Compound & Symmetry & Case & Method & Remark & Result \\
\hline
rutile (titanium(IV) oxide) & - & Ir on the Ti site, μ_tot(q = +1) = 2 μB, μ_tot(q = 0) = 1 μB & hybrid DFT (HSE06) & depends on the cell's size; such values missed their lab check & Franck–Condon relaxation energy in charge state +1 after a vertical transition from charge state 0 0.72 eV; Huang–Rhys factor in charge state +1, starting from the geometry of charge state 0 22; energy of the effective phonon mode at charge +1, 1D configuration coordinate for the +1/0 transition 24 meV; Franck–Condon relaxation energy in charge state 0 after a vertical transition from charge state +1 0.70 eV; Huang–Rhys factor in charge state 0, starting from the geometry of charge state +1 22; energy of the effective phonon mode at charge 0, 1D configuration coordinate for the +1/0 transition 23 meV \\
monoclinic InGaZnO4 (indium gallium zinc oxide) & P2/m, no. 10 & Li on the Zn site complexed with Si on the Ga site, cation-ordered structure, total magnetic moment 1 μB for q = +1 and 0 μB for q = 0 & hybrid DFT (HSE06) & from an extrapolated curve; such values missed their lab check & Franck–Condon relaxation energy in charge state +1 after a vertical transition from charge state 0 1.29 eV; Huang–Rhys factor in charge state +1, starting from the geometry of charge state 0 46 \\
wurtzite gallium mononitride & - & O on the N site complexed with a N-site vacancy, μ_tot(q = +1) = 1 μB, μ_tot(q = 0) = 0 μB & DFT (r2SCAN) & such values missed their lab check & Franck–Condon relaxation energy in charge state +1 after a vertical transition from charge state 0 0.73 eV; Huang–Rhys factor in charge state +1, starting from the geometry of charge state 0 26; energy of the effective phonon mode at charge +1, 1D configuration coordinate for the +1/0 transition 24 meV; Franck–Condon relaxation energy in charge state 0 after a vertical transition from charge state +1 0.66 eV; Huang–Rhys factor in charge state 0, starting from the geometry of charge state +1 21; energy of the effective phonon mode at charge 0, 1D configuration coordinate for the +1/0 transition 26 meV \\
h-BN & P63/mmc & vacancy of B, net spin 2 μB at charge -1 and 1 μB at charge -2 & hybrid DFT (HSE06) & such values missed their lab check & Franck–Condon relaxation energy in charge state -1 after a vertical transition from charge state -2 1.36 eV; Franck–Condon relaxation energy in charge state -2 after a vertical transition from charge state -1 0.91 eV \\
3C-carborundum & - & Mo on the Si site, μ_tot(q = +2) = 0 μB, μ_tot(q = +1) = 1 μB & HISS & such values missed their lab check & Franck–Condon relaxation energy in charge state +2 after a vertical transition from charge state +1 0.37 eV; Huang–Rhys factor in charge state +2, starting from the geometry of charge state +1 4.2; energy of the effective phonon mode at charge +2, 1D configuration coordinate for the +2/+1 transition 82 meV; Franck–Condon relaxation energy in charge state +1 after a vertical transition from charge state +2 0.38 eV; Huang–Rhys factor in charge state +1, starting from the geometry of charge state +2 4.3; energy of the effective phonon mode at charge +1, 1D configuration coordinate for the +2/+1 transition 81 meV \\
beta-Ga2O3 & C2/m & N on O's site next to a vacancy of O, on the O site with 4 Ga neighbours at a mean 2.01 Å and the O site with 3 Ga neighbours at a mean 1.87 Å, net spin 0 μB at charge +3 and 1 μB at charge +2 & HISS & a lower electronic state was found; the pair isn't bound at some charges; such values missed their lab check & Franck–Condon relaxation energy in charge state +3 after a vertical transition from charge state +2 2.72 eV; Huang–Rhys factor in charge state +3, starting from the geometry of charge state +2 35; energy of the effective phonon mode at charge +3, 1D configuration coordinate for the +3/+2 transition 78 meV; energy of the effective phonon mode at charge +2, 1D configuration coordinate for the +3/+2 transition 35 meV \\
cubic gallium monoarsenide & - & S on the As site complexed with an As-site vacancy, μ_tot(q = +2) = 0 μB, μ_tot(q = +1) = 1 μB & hybrid DFT (HSE06) & one charge is never the lowest (negative U); the pair isn't bound at some charges; such values missed their lab check & Franck–Condon relaxation energy in charge state +2 after a vertical transition from charge state +1 0.60 eV; Franck–Condon relaxation energy in charge state +1 after a vertical transition from charge state +2 0.52 eV \\
alpha-aluminium oxide & R-3c, no. 167 & La on the Al site complexed with an O-site vacancy, μ_tot(q = +1) = 1 μB, μ_tot(q = 0) = 0 μB & DFT (r2SCAN) & such values missed their lab check & Franck–Condon relaxation energy in charge state +1 after a vertical transition from charge state 0 1.41 eV; Huang–Rhys factor in charge state +1, starting from the geometry of charge state 0 27; energy of the effective phonon mode at charge +1, 1D configuration coordinate for the +1/0 transition 44 meV; Franck–Condon relaxation energy in charge state 0 after a vertical transition from charge state +1 1.38 eV; Huang–Rhys factor in charge state 0, starting from the geometry of charge state +1 26; energy of the effective phonon mode at charge 0, 1D configuration coordinate for the +1/0 transition 45 meV \\
diamond cubic elemental silicon & Fd-3m, no. 227 & substitutional Pt dopant complexed with the F interstitial, spin-polarized, total moment 0 μB at charge state +1 and 1 μB at charge state 0, not the lowest-energy structure but a metastable one at charge state +1 & DFT (r2SCAN) & such values missed their lab check & Franck–Condon relaxation energy in charge state +1 after a vertical transition from charge state 0 0.10 eV; Huang–Rhys factor in charge state +1, starting from the geometry of charge state 0 5.0; energy of the effective phonon mode at charge +1, 1D configuration coordinate for the +1/0 transition 19 meV; Franck–Condon relaxation energy in charge state 0 after a vertical transition from charge state +1 0.10 eV; Huang–Rhys factor in charge state 0, starting from the geometry of charge state +1 5.1; energy of the effective phonon mode at charge 0, 1D configuration coordinate for the +1/0 transition 19 meV \\
m-hafnium dioxide & - & Si on the Hf site complexed with W on the Hf site, spin-polarized, total moment 2 μB at charge state -2 and 1 μB at charge state -3, not the lowest-energy structure but a metastable one at charge state -2 & DFT (r2SCAN) & the pair isn't bound at some charges; one charge would lose its carrier to a band; such values missed their lab check & Franck–Condon relaxation energy in charge state -2 after a vertical transition from charge state -3 0.73 eV; Huang–Rhys factor in charge state -2, starting from the geometry of charge state -3 17; energy of the effective phonon mode at charge -2, 1D configuration coordinate for the -2/-3 transition 32 meV; energy of the effective phonon mode at charge -3, 1D configuration coordinate for the -2/-3 transition 28 meV \\
wurtzite aluminium nitride & P63mc, no. 186 & Ge on the Al site complexed with a N-site vacancy, μ_tot(q = -2) = 0 μB, μ_tot(q = -3) = 1 μB & hybrid DFT (HSE06) & such values missed their lab check & Franck–Condon relaxation energy in charge state -2 after a vertical transition from charge state -3 0.80 eV; Huang–Rhys factor in charge state -2, starting from the geometry of charge state -3 22; energy of the effective phonon mode at charge -2, 1D configuration coordinate for the -2/-3 transition 30 meV; Franck–Condon relaxation energy in charge state -3 after a vertical transition from charge state -2 0.96 eV; Huang–Rhys factor in charge state -3, starting from the geometry of charge state -2 25; energy of the effective phonon mode at charge -3, 1D configuration coordinate for the -2/-3 transition 32 meV \\
alpha-quartz silicon(IV) oxide & P3221, no. 154 & C on the O site complexed with the Cu interstitial, spin-polarized, total moment 1 μB at charge state 0 and 0 μB at charge state -1, not the lowest-energy structure but a metastable one at charge state -1 & DFT (r2SCAN) & such values missed their lab check & Franck–Condon relaxation energy in charge state 0 after a vertical transition from charge state -1 1.02 eV; Huang–Rhys factor in charge state 0, starting from the geometry of charge state -1 22; energy of the effective phonon mode at charge 0, 1D configuration coordinate for the 0/-1 transition 35 meV; Franck–Condon relaxation energy in charge state -1 after a vertical transition from charge state 0 0.98 eV; Huang–Rhys factor in charge state -1, starting from the geometry of charge state 0 21; energy of the effective phonon mode at charge -1, 1D configuration coordinate for the 0/-1 transition 34 meV \\
rutile SnO2 & P42/mnm & Rh on Sn's site, net spin 2 μB at charge +1 and 1 μB at charge 0 & HISS & such values missed their lab check & Franck–Condon relaxation energy in charge state +1 after a vertical transition from charge state 0 0.70 eV; Huang–Rhys factor in charge state +1, starting from the geometry of charge state 0 12; energy of the effective phonon mode at charge +1, 1D configuration coordinate for the +1/0 transition 50 meV; Franck–Condon relaxation energy in charge state 0 after a vertical transition from charge state +1 0.72 eV; Huang–Rhys factor in charge state 0, starting from the geometry of charge state +1 12; energy of the effective phonon mode at charge 0, 1D configuration coordinate for the +1/0 transition 51 meV \\
cubic Sc2O3 & Ia-3 & Al on Sc's site, on the Sc site with 6 O neighbours at a mean 2.12 Å, net spin 0 μB at charge 0 and 1 μB at charge -1 & DFT (r2SCAN) & one charge would lose its carrier to a band; from an extrapolated curve; such values missed their lab check & Franck–Condon relaxation energy in charge state -1 after a vertical transition from charge state 0 0.97 eV; Huang–Rhys factor in charge state -1, starting from the geometry of charge state 0 21 \\
sinoite (disilicon dinitride oxide) & - & N-on-O antisite, μ_tot(q = 0) = 1 μB, μ_tot(q = -1) = 0 μB & DD-r²SCAN & such values missed their lab check & Franck–Condon relaxation energy in charge state 0 after a vertical transition from charge state -1 1.14 eV; Huang–Rhys factor in charge state 0, starting from the geometry of charge state -1 17; energy of the effective phonon mode at charge 0, 1D configuration coordinate for the 0/-1 transition 60 meV; Franck–Condon relaxation energy in charge state -1 after a vertical transition from charge state 0 1.17 eV; Huang–Rhys factor in charge state -1, starting from the geometry of charge state 0 17; energy of the effective phonon mode at charge -1, 1D configuration coordinate for the 0/-1 transition 60 meV \\
alpha-beryllium monoxide & - & F on the O site, μ_tot(q = -1) = 0 μB, μ_tot(q = -2) = 1 μB & HISS & one charge is never the lowest (negative U); such values missed their lab check & Franck–Condon relaxation energy in charge state -1 after a vertical transition from charge state -2 2.03 eV; Huang–Rhys factor in charge state -1, starting from the geometry of charge state -2 27; energy of the effective phonon mode at charge -1, 1D configuration coordinate for the -1/-2 transition 68 meV; Franck–Condon relaxation energy in charge state -2 after a vertical transition from charge state -1 1.75 eV; Huang–Rhys factor in charge state -2, starting from the geometry of charge state -1 24; energy of the effective phonon mode at charge -2, 1D configuration coordinate for the -1/-2 transition 64 meV \\